## C16H8F6O6S2 in P-1, at 3 GPa
HSE06+D3 results
longest distance from H to its first shell of neighbours: 1.078 Å
change in volume: -13.65 %

## Pt7Mo6 in R-3m
r2SCAN results
formation energy: 0.02 eV per atom

## Hf2LaNaO6 in R3
r2SCAN results
formation energy: -3.51 eV per atom

## Zn4Be3S5Se2 in R3m, shear strain of +2.25% between the [1-100] and [0001] directions
r2SCAN results
calculated smallest direct gap: 3.237 eV